Simulation summary

MoReS4 (#187), pressure: 1 GPa
functional: rev-vdW-DF2
density of electronic states g(E) within roughly 0.2 eV on either side of the Fermi level: 0.600 states/eV per atom
largest atomic spin magnetic moment: 0.000 μB

ZrRu3Ge2Si2 (Pm)
functional: SG4
density of electronic states g(E) within roughly 0.2 eV on either side of the Fermi level: 0.588 states/eV per atom

AuAl (#11), +1.5% [001] uniaxial strain
functional: HISS
density of electronic states g(E) within roughly 0.2 eV on either side of the Fermi level: 0.181 states/eV per atom

In2B3N3P2 (#119)
functional: vdW-DF-cx
density of electronic states g(E) within roughly 0.2 eV on either side of the Fermi level: 0.293 states/eV per atom

Mo4Pt5Pd (P4/mmm)
functional: DFT (LDA)
density of electronic states g(E) within roughly 0.2 eV on either side of the Fermi level: 0.886 states/eV per atom

3R-Ta2CS2, +3% (0001) biaxial strain, out-of-plane dimension fixed
functional: DFT (LDA)
density of electronic states g(E) within roughly 0.2 eV on either side of the Fermi level: 0.303 states/eV per atom

LuMn2Sn2 (#139)
functional: PBEsol+U
remark: not the ground state
density of electronic states g(E) within roughly 0.2 eV on either side of the Fermi level: 1.030 states/eV per atom
largest atomic spin magnetic moment: 3.043 μB

Cd3SnSe3Te (#38)
functional: N12
density of electronic states g(E) within roughly 0.2 eV on either side of the Fermi level: 0.163 states/eV per atom